Computed values

Compound & Symmetry & System & Method & Remark & Tr(κ_ph)/3 at 300 K from the phonon Boltzmann equation at the r2SCAN+U level [W m-1 K-1] & κ_lat along the lowest-conductivity axis (T = 300 K, BTE, r²SCAN+U) [W m-1 K-1] & Ratio of maximum to minimum directional lattice thermal conductivity at 300 K from the Boltzmann transport equation with r2SCAN+U \\
\hline
CuCdO2 & C2/m & temperature: 300 & Boltzmann equation in r2SCAN+U & without scattering by spins & 12.11 & 8.83 & 1.86 \\